hybrid DFT (HSE06) run on epsilon-FeSi (P213), Os substituting for Fe, 1 in 16 (remark: doubtful: it includes the strain energy of another functional's geometry) finished: substitution energy = -0.8 eV
hybrid DFT (HSE06) run on In4Al3As6Sb (Cm), Sn substituting for In (SnIn) (site 1 of 4), 1 in 12 (remark: doubtful: it includes the strain energy of another functional's geometry) finished: substitution energy = 1.4 eV
DFT (r2SCAN) run on MnSn2 (I4/mcm), Ta substituting for Sn, 1 in 16 (remark: doubtful) finished: substitution energy = 0.8 eV
DFT-PBEsol run on Cu2CdSiSe4 (I-42m), S substituting for Se (SSe), 1 in 16 finished: substitution energy = -0.3 eV